Computed values

gaseous CH2I2, name: diiodomethane / binary-encounter-Bethe (BEB) theory on G0W0 levels//ωB97X-D3(BJ) (remark: not checked against measurements) / electron energy at the peak of the ionization cross section 56 eV
gaseous TeF6, name: tellurium hexafluoride / binary-encounter-Bethe (BEB) theory on G0W0 levels//ωB97X-D3(BJ) (remark: not checked against measurements) / electron energy at the peak of the ionization cross section 118 eV
gaseous GaMe2Ph, name: dimethyl(phenyl)gallium / binary-encounter-Bethe (BEB) theory on G0W0 levels//ωB97X-D3(BJ) (remark: not checked against measurements) / electron energy at the peak of the ionization cross section 72 eV
gaseous Zn(O2CH)2, name: bis(formato)zinc / binary-encounter-Bethe (BEB) theory on G0W0 levels//ωB97X-D3(BJ) (remark: not checked against measurements) / electron energy at the peak of the ionization cross section 106 eV
gaseous SnH(OH)2, name: hydridodihydroxotin / binary-encounter-Bethe (BEB) theory on G0W0 levels//ωB97X-D3(BJ) (remark: not checked against measurements) / electron energy at the peak of the ionization cross section 76 eV
gaseous TeH(OtBu), name: (tert-butoxo)hydridotellurium / binary-encounter-Bethe (BEB) theory on Hartree-Fock orbitals with an ωB97M-V threshold (remark: not checked against measurements) / electron energy at the peak of the ionization cross section 72 eV
gaseous CF3CHFCF3, name: 1,1,1,2,3,3,3-heptafluoropropane / binary-encounter-Bethe (BEB) theory on G0W0 levels//ωB97X-D3(BJ) (remark: not checked against measurements) / electron energy at the peak of the ionization cross section 118 eV
gaseous SiEt4, name: tetraethylsilane / binary-encounter-Bethe (BEB) theory on G0W0 levels//ωB97X-D3(BJ) (remark: not checked against measurements) / electron energy at the peak of the ionization cross section 70 eV
gaseous SiH(NCO), name: hydrido(isocyanato)silicon / binary-encounter-Bethe (BEB) theory on G0W0 levels//ωB97X-D3(BJ) (remark: not checked against measurements) / electron energy at the peak of the ionization cross section 74 eV
gaseous MgH(NEt2), name: (diethylamido)hydridomagnesium / binary-encounter-Bethe (BEB) theory on G0W0 levels//ωB97X-D3(BJ) (remark: not checked against measurements) / electron energy at the peak of the ionization cross section 68 eV
gaseous BMe2(CH2SiMe3), name: dimethyl(trimethylsilylmethyl)borane / binary-encounter-Bethe (BEB) theory on Hartree-Fock orbitals with an ωB97M-V threshold (remark: not checked against measurements) / electron energy at the peak of the ionization cross section 72 eV
gaseous SnMe2Br, name: bromodimethyltin / binary-encounter-Bethe (BEB) theory on G0W0 levels//ωB97X-D3(BJ) (remark: not checked against measurements) / electron energy at the peak of the ionization cross section 61 eV
gaseous AsH3, name: arsine / binary-encounter-Bethe (BEB) theory on G0W0 levels//ωB97X-D3(BJ) (remark: not checked against measurements) / electron energy at the peak of the ionization cross section 57 eV
gaseous c-C4H7F, name: fluorocyclobutane / binary-encounter-Bethe (BEB) theory on G0W0 levels//ωB97X-D3(BJ) (remark: not checked against measurements) / electron energy at the peak of the ionization cross section 83 eV
gaseous SiHMe(OEt)2, name: diethoxy(methyl)silane (DEMS) / binary-encounter-Bethe (BEB) theory on G0W0 levels//ωB97X-D3(BJ) (remark: not checked against measurements) / electron energy at the peak of the ionization cross section 77 eV
gaseous SnMe3(GeH3), name: (germyl)trimethyltin / binary-encounter-Bethe (BEB) theory on G0W0 levels//ωB97X-D3(BJ) (remark: not checked against measurements) / electron energy at the peak of the ionization cross section 62 eV
gaseous Ga(OEt)2, name: diethoxogallium / binary-encounter-Bethe (BEB) theory on G0W0 levels//ωB97X-D3(BJ) (remark: not checked against measurements) / electron energy at the peak of the ionization cross section 80 eV
gaseous BBr2, name: boron dibromide / binary-encounter-Bethe (BEB) theory on G0W0 levels//ωB97X-D3(BJ) (remark: not checked against measurements) / electron energy at the peak of the ionization cross section 62 eV
gaseous InEtCl2, name: dichloro(ethyl)indium / binary-encounter-Bethe (BEB) theory on G0W0 levels//ωB97X-D3(BJ) (remark: not checked against measurements) / electron energy at the peak of the ionization cross section 72 eV
gaseous Al(iPr)Cl2, name: dichloro(isopropyl)aluminium / binary-encounter-Bethe (BEB) theory on G0W0 levels//ωB97X-D3(BJ) (remark: not checked against measurements) / electron energy at the peak of the ionization cross section 68 eV
gaseous SiFCl, name: chlorofluorosilylene / binary-encounter-Bethe (BEB) theory on G0W0 levels//ωB97X-D3(BJ) (remark: not checked against measurements) / electron energy at the peak of the ionization cross section 74 eV
gaseous AsH(NEtMe)2, name: bis(ethylmethylamino)arsine / binary-encounter-Bethe (BEB) theory on G0W0 levels//ωB97X-D3(BJ) (remark: not checked against measurements) / electron energy at the peak of the ionization cross section 71 eV
gaseous SiBrI2, name: bromodiiodosilyl radical / binary-encounter-Bethe (BEB) theory on G0W0 levels//ωB97X-D3(BJ) (remark: not checked against measurements) / electron energy at the peak of the ionization cross section 54 eV
gaseous SnMe3(NiPr2), name: (diisopropylamido)trimethyltin / binary-encounter-Bethe (BEB) theory on Hartree-Fock orbitals with an ωB97M-V threshold (remark: not checked against measurements) / electron energy at the peak of the ionization cross section 72 eV
gaseous S2F10, name: disulfur decafluoride / binary-encounter-Bethe (BEB) theory on G0W0 levels//ωB97X-D3(BJ) (remark: not checked against measurements) / electron energy at the peak of the ionization cross section 120 eV
gaseous Si(tBu)Cl3, name: (tert-butyl)trichlorosilane / binary-encounter-Bethe (BEB) theory on G0W0 levels//ωB97X-D3(BJ) (remark: not checked against measurements) / electron energy at the peak of the ionization cross section 70 eV
gaseous SiMe2I, name: iododimethylsilicon / binary-encounter-Bethe (BEB) theory on G0W0 levels//ωB97X-D3(BJ) (remark: not checked against measurements) / electron energy at the peak of the ionization cross section 60 eV
gaseous Ga(CF3), name: (trifluoromethyl)gallium / binary-encounter-Bethe (BEB) theory on G0W0 levels//ωB97X-D3(BJ) (remark: not checked against measurements) / electron energy at the peak of the ionization cross section 103 eV
gaseous AlMeEt, name: ethyl(methyl)aluminium / binary-encounter-Bethe (BEB) theory on G0W0 levels//ωB97X-D3(BJ) (remark: not checked against measurements) / electron energy at the peak of the ionization cross section 64 eV
gaseous BH, name: boron monohydride / binary-encounter-Bethe (BEB) theory on G0W0 levels//ωB97X-D3(BJ) (remark: not checked against measurements) / electron energy at the peak of the ionization cross section 58 eV
gaseous SiHI, name: iodosilylene / binary-encounter-Bethe (BEB) theory on G0W0 levels//ωB97X-D3(BJ) (remark: not checked against measurements) / electron energy at the peak of the ionization cross section 51 eV
gaseous AlOCl2, name: dichlorooxoaluminium / binary-encounter-Bethe (BEB) theory on G0W0 levels//ωB97X-D3(BJ) (remark: not checked against measurements) / electron energy at the peak of the ionization cross section 74 eV